According to B2GP-PLYP-D3(BJ)//ωB97X-D3(BJ), the formation of [ZnCl]⁻ together with rearranged [NiPr2]⁺ by electron impact on ZnCl(NiPr2)(g) (remark: not checked against measurements) has an Eth (thermochemical, 0 K) of 6.02 eV.
According to r²SCAN-D4//ωB97X-D3(BJ), the gas-phase dissociation InHMe2 → InMe2 + H (remark: not checked against measurements) has a bond dissociation energy D_0 of 2.89 eV.
According to scalar-relativistic r²SCAN, a free pair of neutral silver and gold atoms (lowest-energy electronic solution found, classical scattering integral over the repulsive part of the pair potential, energy as ECM) (remark: not checked against measurements) has an elastic momentum-transfer cross section Qm at 100 eV of 5.58 Å², an elastic momentum-transfer cross section Qm at 300 eV of 3.66 Å², an elastic momentum-transfer cross section Qm at 1000 eV of 2.11 Å² and an elastic momentum-transfer cross section Qm at 3000 eV of 1.19 Å².
At the rev-vdW-DF2 level, Al(C2H5)3F adsorbed on the Al-terminated Al3Ti(110) surface (remark: this method missed its lab check) shows a formation energy (reference phases: Al(s), CH4(g), HF(g), H2(g)) of 1.53 eV.
According to r2SCAN meta-GGA, a nearest-neighbor Si_Hf–V_O pair in HfZrO4 (HZO) (Pc) (ordered alloy, ground-state structure in each charge state) (remark: not checked against measurements) has a relaxation volume in charge state 0 of 5.2 Å3, a slope of the defect formation energy versus biaxial strain in the (001) plane (tensile positive) for charge state 0 of -60 meV/% and a formation energy change per unit tensile strain under [100] uniaxial stress, defect charge 0 of -42 meV/%.
According to HSE06 + Boltzmann transport with a constant mean free path, Mg2Rh (I4/mmm) (geometry optimized at the r²SCAN level) (remark: the same calculation in r2SCAN missed its lab check) has an ordinary low-field Hall coefficient RH for B ∥ a at 295 K (negative for electrons) of 0.555 ×10⁻¹⁰ m³/C, a low-field ordinary Hall coeff. (295 K, B ∥ c, n-type negative) of 3.73 ×10⁻¹⁰ m³/C and an ordinary Hall effect (OHE) coefficient averaged over orientations at 295 K (weak field, negative for electrons) of 1.61 ×10⁻¹⁰ m³/C.
According to transition-state theory on r²SCAN+rVV10, the reaction HCOOH → O2CH* + H* (by O-H scission) on bare (0001) face of ruthenium (supercell area 1.01 nm², p_gas = 10 Pa) (remark: this method missed its lab check on sticking probabilities; with estimated vibrations) has an Arrhenius activation energy of the reaction from the adsorbed state at 250 °C of 0.18 eV, a log10 of the attempt frequency for reaction from the adsorbed state in s⁻¹ at 250 °C of 13.4, a log10(k/s⁻¹) from the adsorbed state at 250 °C of 11.7, a log10 of the reverse rate constant in s⁻¹ at 250 °C of 0.5 and a lg of the reactive collision probability at the surface at 250 °C of 0.0.
According to r²SCAN+rVV10, the reaction Ru(dmbd)(CO)3 → Ru(dmbd)(CO)2* + CO* (Ru(dmbd)(CO)3 = tricarbonyl(2,3-dimethylbutadiene)ruthenium) on bare (111) face of platinum (1.07 nm² of surface per supercell) (remark: this method missed its lab check on barriers; its electronic state is in doubt; the adsorbed molecule has a nearly broken bond) has an activation energy Ea referenced to the adsorbed state of 0.11 eV.
At the r2SCAN meta-GGA level, a nearest-neighbor Ge_Si–H_i pair in 4H-silicon carbide (P63mc) (4H polytype, +1 charge state, Si site with 4 C neighbors at 1.89–1.90 Å) (remark: such values missed their lab check; the frozen core may make Si's shifts 10 to 20% too large) shows an initial-state ΔBE(Si 2p) vs. defect-free crystal (single atom at r = 2.1 Å from defect center) of 0.99 eV, an initial-state EB(defective) − EB(pristine) for Si 2p, averaged over 2 atoms 2.2 Å from the defect center of 0.63 eV, an initial-state EB(defective) − EB(pristine) for Si 2p, averaged over 2 atoms 3.9 Å from the defect center of 0.41 eV, an initial-state ΔBE(Si 2p) vs. defect-free crystal (single atom at r = 4.0 Å from defect center) of 0.36 eV and an initial-state ΔBE(Si 2p) vs. defect-free crystal (single atom at r = 4.4 Å from defect center) of 0.32 eV.
At the HISS level, a V_As center in ZB gallium arsenide (overall spin moment 0 μB when the defect charge is +1, 1 μB when it is 0) (remark: one charge is never the lowest (negative U)) shows a mass-weighted atomic displacement between the relaxed +1 and 0 charge states of 5.04 amu^½ Å and a largest shift in atomic position between the relaxed +1 and 0 charge states of 0.54 angstrom.
At the r²SCAN+rVV10 level, an isolated slab with 6 metal-atom layers built from bulk P21/c HfO2 in the (111) orientation (clean surface) (remark: not checked against measurements) shows a CN_eff (cation layer 1 from the surface, two-face average) of 5.6, a CN_eff (cation layer 2 from the surface, two-face average) of 6.7 and a CN_eff (cation layer 3 from the surface, two-face average) of 6.7.
At the ωB97X-D3(BJ) level, the gas-phase reaction HF + Si(O)(OSiH3)2 → SiF(OH)(OSiH3)2 (second reactant: a molecular model of a silanone, which is an Si=O; surface modeled: silica) shows a r_H–F (broken bond, product geometry) of 2.90 angstrom, a product Mayer bond order for the broken hydrogen–fluorine bond of 0.00, a length of the new hydrogen–oxygen bond in the reaction product of 0.96 angstrom, a Mayer bond order of the new H-O bond in the product of 0.93, a length of the new silicon–fluorine bond in the reaction product of 1.59 angstrom and a Mayer bond order of the new Si-F bond in the product of 1.17.
According to ωB97M-V/SMD//B3LYP-D4, Si-Si scission by H2O(l) (Si model cluster: SiH2F-SiH3) (pure water, 3 explicit water molecules added, via the associative pathway) (remark: this method missed its lab check; the vibrations don't confirm a saddle) has a G_rel of the second TS (Si–Si bond rupture, 25 °C, zero at the isolated reactants) of 91.8 kJ mol⁻¹.
At the scalar-relativistic r²SCAN level, a free pair of neutral carbon and arsenic atoms (lowest potential curve found, separated-atom asymptote set to zero) (remark: not checked against measurements) shows a V(r = 0.4 Å) of 813.6 eV, a V(r = 0.45 Å) of 577.8 eV, a V(r = 0.5 Å) of 418.7 eV, a V(r = 0.6 Å) of 233.7 eV, a V(r = 0.7 Å) of 139.4 eV and a V(r = 0.8 Å) of 85.95 eV.
According to LAK on r²SCAN geometries, a Ga atom (bonded to 5 O at 1.87 to 1.98 Å) in amorphous indium gallium zinc oxide with an atomic ratio of In:Ga:Zn = 2:2:1 (defect-free quenched configuration #2) (remark: such values missed their lab check; a learned potential made the glass) has a quadrupole interaction constant C_Q of the ⁷¹Ga nucleus of -5.7 MHz.
At the CCSD(T)//ωB97X-D3(BJ) level, the gas-phase dissociative electron attachment e⁻ + OSiMe3 → Si(O)Me2 + CH3⁻ (parent molecule: trimethylsiloxyl radical) (remark: not checked against measurements) shows an Eth (thermochemical, 0 K) of 0.95 eV.
According to HSE06 hybrid DFT, diffusion of interstitial phosphorus in fluorite calcium fluoride (path: the lowest for long-range travel within one plane, charge -1) (remark: a rival form or path lies close; not checked against measurements) has a migration volume (positive if pressure raises the barrier) of -2.1 Å3, a rate of change of the diffusion barrier with equibiaxial tensile strain in the (001) plane, lowest value over orientations of -80 meV/%, a dE_m/dε for in-plane biaxial strain, (001) plane (ε > 0 in tension, max. over orientations) of 65 meV/%, a min. dE_m/dε over orientations (uniaxial stress ∥ [110], tensile ε > 0) of -136 meV/% and a highest change in migration barrier per unit tensile strain over all orientations, uniaxial stress along [110] of 94 meV/%.
According to r2SCAN meta-GGA, a Zn atom (bonded to 4 O; 2.42 Å from the defect) at interstitial H (charge -1; as a hydroxyl; nearest metals Zn at 2.4 Å, Zn at 2.4 Å, Zn at 2.4 Å, Ga at 2.9 Å and Zn at 2.9 Å) in amorphous Ga-Zn oxide (Ga:Zn = 1:5) (remark: not checked against measurements; a learned potential made the glass; metals trap two of the electrons, and in HSE06 such forms are almost never as stable as charge +1; without the cell's charged background, about 0.2 eV higher per unit of positive charge; with the core hole its sign may differ) has an initial-state Zn 1s core-level shift (CLS) from the mean Zn binding energy in the defect-free film of 0.35 eV and an initial-state ΔBE(Zn 1s) vs. the same atom without the defect of 0.19 eV.
At the r2SCAN meta-GGA level, the fcc Rh(100) surface with an added Rh layer whose lattice sites are randomly filled to a coverage of 0.75 ML (ensemble average over 2 supercells, each 116 Å² in surface area) (remark: not checked against measurements) shows a fraction of reflected electrons with conserved in-plane wavevector of 0.37 and an electron interband reflection coefficient of 0.46.
At the rev-vdW-DF2 level, SiI2OCH(CH3)2 on Si-terminated C54-TiSi2(111) shows a shortest O–Si bond length between adsorbate and surface of 1.89 angstrom, a shortest Si–Ti bond length between adsorbate and surface of 2.53 angstrom, a minimum Si(ads)-Si(surf) bond distance of 2.76 angstrom, an intramolecular C–C bond length of the adsorbed species of 1.51 angstrom, an internal C-O bond length of the adsorbate of 1.50 angstrom and an internal O-Si bond length of the adsorbate of 1.79 angstrom.
According to binary-encounter-Bethe (BEB) theory on Hartree-Fock orbitals with an ωB97M-V threshold, gaseous Fe(CO)4(PH3) (name: tetracarbonyl(phosphine)iron) (remark: not checked against measurements; its ionization threshold is unsure; Hartree-Fock's electronic state may differ from DFT's) has an electron collisional ionisation rate coefficient in a Maxwellian plasma with kT_e = 2 eV of 5e-16 m³/s, an electron collisional ionisation rate coefficient in a Maxwellian plasma with kT_e = 3 eV of 3e-15 m³/s, an electron collisional ionisation rate coefficient in a Maxwellian plasma with kT_e = 5 eV of 1.7e-14 m³/s and an electron collisional ionisation rate coefficient in a Maxwellian plasma with kT_e = 10 eV of 9.6e-14 m³/s.
According to LAK on r²SCAN geometries, an O vacancy (charge +1; the missing O was bonded to 3 Ga; nearest metals Ga at 1.8 Å, Ga at 1.9 Å, Ga at 2.1 Å, Zn at 2.7 Å and Ga at 3.6 Å) in amorphous indium gallium zinc oxide with an atomic ratio of In:Ga:Zn = 1:2:1 (remark: not checked against measurements; a learned potential made the glass; this form is never the stable one in HSE06) has an rms width of the whole ESR spectrum from In, Ga and H hyperfine coupling of 113.3 mT, a standard deviation of the full EPR spectrum due to In, Ga and H hyperfine splittings excluding the largest-contributing nucleus of 6.2 mT and a spin PR (fraction of the ~170-atom supercell) of 0.030.
According to LAK on r²SCAN geometries, an O atom (bonded to 1 In, 1 Ga and 1 Zn; 2.81 Å from the defect) at interstitial H (charge -1; as H on metal; nearest metals In at 1.9 Å, In at 2.0 Å, Ga at 3.2 Å, Ga at 3.3 Å and Ga at 3.4 Å) in amorphous InGaZnO4 (remark: such values missed their lab check; a learned potential made the glass; usually not the lowest form at this charge; includes a lasting rearrangement of the glass) has a ¹⁷O quadrupolar coupling constant C_Q of 4.54 MHz.
At the HSE06 hybrid DFT level, H at an interstitial site in amorphous In-Ga-Zn oxide (In:Ga:Zn = 3:1:1 at. ratio) (3-site average, local environment 1 In + 1 Ga) (remark: a learned potential made the glass; not checked against measurements; in r2SCAN it would probably ionise first at some sites) shows a lowest barrier for a single H hop between metal atoms, charge state -1 of 0.90 eV.
According to r²SCAN+rVV10, the etch step (*O)SiF3 + COF2(g) → *OCOF + SiF4(g) (COF2 breaking the last Si-O back bond; once the site has reacted with 2 HF) on amorphous SiO2 with a surface OH density of 4.1 nm⁻² (initial d(Si-F) = 1.56, 1.57, 1.57 Å and d(Si-O) = 1.60 Å at the reacting Si, 1.60 Å bond broken, cell area 1.45 nm²) (remark: one patch of a glass that a learned potential made; one site of one small amorphous model; the surface is metastable, as it has a lower form) has a Si-F distance at the transition state (a bond that the reaction forms) of 1.90 Å, a O-C distance at the transition state (a bond that the reaction forms) of 1.64 Å, a fluorine–carbon separation in the transition state for the bond that breaks of 1.60 angstrom, a silicon–oxygen separation in the transition state for the bond that breaks of 1.73 angstrom and a transition-state imaginary frequency ν‡ (lower limit) of 286 cm-1.
At the RPBE//rev-vdW-DF2 level, SiHCl2* → SiCl2* + H* on Ni/Si-terminated NiSi(111) shows a barrier height from the adsorbed reactant to the transition state of 0.48 eV.
At the ωB97M-V//ωB97X-D3(BJ) level, the gas-phase dissociative ionization e⁻ + GaMe(SMe) → Ga(SMe) + CH3⁺ + 2 e⁻ (remark: not checked against measurements) shows an Eth (thermochemical, 0 K) of 10.89 eV.
At the PBE0-D3(BJ) level, gaseous [Hf(iPr)4]2 shows a minimum Hf-C distance from the central atom to a ligand of 2.206 angstrom, a maximum Hf-C distance between the central atom and its ligands of 2.227 angstrom, an IAO charge on the central Hf of 1.42 e, a net atomic charge of the central hafnium atom by Bader partitioning of 2.22 e and a r(M···M) between the two central atoms of 5.052 angstrom.
According to r²SCAN-D4//PBE0-D3(BJ), the gas-phase reaction Hf(NMe2)3(NEtMe) → HfH(NMe2)3 + MeN=CHMe (remark: not checked against measurements; the saddle lies below the separated products) has a one-step activation enthalpy at 298 K of 159.2 kJ mol⁻¹.
According to HISS, O vacancy in amorphous In–Ga–Zn–O with a cation ratio In:Ga:Zn of 5:1:6 (number of atoms: 162, sample index: 6) (remark: a learned potential made the glass; not checked against measurements) has a minimax barrier for long-range diffusion starting at the lowest-energy site, charge state +2 of 1.13 eV.
According to PBE0-D3(BJ)//ωB97X-D3(BJ), the gas-phase ion-pair formation e⁻ + WEtCl5 → WEtCl4⁺ + Cl⁻ + e⁻ (remark: not checked against measurements) has an Eth (thermochemical, 0 K) of 6.45 eV.
According to HSE06 hybrid DFT, a Si dangling bond (backed by three N) near the interface of Si3N4 on the polar faces of GaN (5.1 Å into the amorphous Si3N4 from interface 2, the N face, (000-1), of GaN against Si3N4, total charge 0, reaction: Si• + H2 → Si-H + H) (remark: one path at one site in one model; not checked against measurements) has a ΔE‡ (forward) of 0.45 eV, a reverse activation energy of 0.13 eV and a reaction energy of 0.31 eV.